Computed values

crystal	space group	functional	result
Nb5GaSb2	I4/mcm	r2SCAN	states at the Fermi level per eV per atom of its element (Nb 4d) 0.62; states at the Fermi level per eV per atom of its element (Ga 4s) 0.010; states at the Fermi level per eV per atom of its element (Ga 4p) 0.10; states at the Fermi level per eV per atom of its element (Sb 5s) 0.006; states at the Fermi level per eV per atom of its element (Sb 5p) 0.078
C$_{14}$H$_{23}$NO$_{2}$	P$\bar{1}$	r2SCAN+rVV10	field gradient Vzz (N) -8.17 ×10²¹ V/m²; field gradient's asymmetry (N) 0.09; quadrupole coupling size (N) 4.04 MHz; highest NQR line (N) 3.12 MHz
Sr2CaBiO6	R-3	r2SCAN	sizes of spin moments (with spin-orbit coupling, O) 0.16 μB; net spin moment (with spin-orbit coupling) 1.00 μB per formula unit
BaV$_{7}$O$_{9}$	P4/mmm	r2SCAN+U	nearest neighbours (V–O) 1.91 Å; nearest neighbours (Ba–O) 2.82 Å
CoGaIO$_{6}$	P$\bar{3}$1c	r2SCAN	electrons per atom (filled shells, Co 3d) 7.2; band centre from the valence band top (filled shells, Co 3d) -1.91 eV; electrons per atom (filled shells, Ga 4s) 0.5; band centre from the valence band top (filled shells, Ga 4s) -7.34 eV; electrons per atom (filled shells, Ga 4p) 0.7; band centre from the valence band top (filled shells, Ga 4p) -5.32 eV
ScMn$_{6}$Fe$_{6}$	Immm	r2SCAN	net moment 0.0 μB per atom
SrAg$_{2}$SeS	I4cm	r2SCAN + spin-orbit coupling	valence spin splitting 0.00 meV; valence spin splitting coefficient α 0.12 eV Å; conduction spin splitting 0.00 meV; conduction spin splitting coefficient α 0.14 eV Å
K$_{2}$TeO$_{4}$	Fddd	r2SCAN	mean electron mass 0.67 electron masses
Ag$_{3}$(AsF$_{6}$)I$_{2}$	C2/m	r2SCAN+rVV10 shifted to the HSE06 gap	refractive index at 589 nm (at 20° from a) 1.91; refractive index at 589 nm (along b) 1.97; refractive index at 589 nm (at 21° from c) 2.06
Sr$_{3}$NiRu$_{2}$O$_{9}$	P$\bar{3}$m1	r2SCAN+U	electron mass (in the ab plane) 4.5 m_e
Rb$_{2}$K$_{2}$O(NO$_{2}$)$_{2}$	Immm	r2SCAN	density 2.61 g/cm³
Ti$_{2}$W$_{3}$As$_{4}$	Cm	r2SCAN	mean Bader basin volume (Ti) 10.0 Å³; mean Bader basin volume (W) 16.6 Å³; mean Bader basin volume (As) 21.0 Å³